DFT results

[r2SCAN+rVV10] N2Sc3Sn (P6_3/mmc, No. 194), (10-10) surface: specific surface energy = 1.57 J m-2
[r2SCAN+rVV10] CdMgTe4Zn2 (I-42m, No. 121), neutral zinc vacancy (VZn): ΔM_tot per vacancy = 0.00 μ_B
[HSE06+D3] Cd2Se3TeZn2 (C2, No. 5): calculated Eg (direct) = 1.85 eV, calculated band gap in the presence of spin-orbit coupling = 1.68 eV, mass per unit volume = 5.73 g/cm³, signed distance to the hull of all other phases (positive above) = 23 meV atom⁻¹
[HSE06] chalcopyrite copper indium sulfide: calculated electronic band gap = 1.29 eV; vs measured: band gap 1.53 eV (chalcopyrite)
[r²SCAN] Na2Sc3Te6 (C2/m, No. 12), (001) surface: workfunction = 3.37 eV
[r²SCAN] Co5Ir2 (C2/m): elongation of the Wulff shape = 1.06, flatness of the Wulff polyhedron = 1, area-weighted mean surface energy from the Wulff construction = 2.305 J m-2, formation energy at a particle size of 5 nm = 0.261 eV/atom, sphericity of the equilibrium crystal shape = 0.93
[r²SCAN] Bi12O20Sn (I23, No. 197): enthalpy of formation = -1.33 eV/atom
[r²SCAN] K6O8Zn4 (P-1, No. 2): net magnetization = 0.00 μ_B/atom